Simulation summary

LaCuSbO in P4/nmm by HSE => calculated band gap 0.00 eV
Sr4GeSe5 in I4 by r2SCAN+rVV10 => formation energy -1.91 eV/atom
SrV6O11 in Cc by r2SCAN+U => elastic constant (C46) 0.9 GPa
Rb3AgHg2Cl8 in P-3m1 by r2SCAN+rVV10 => electron density of states mass 0.47 m_e, effective density of conduction states at 300 K 8e+18 per cm³, distance to the next conduction band 0.87 eV, hole mass 2.3 m_e, hole density of states mass 10 m_e, effective density of valence states at 300 K 8.5e+20 per cm³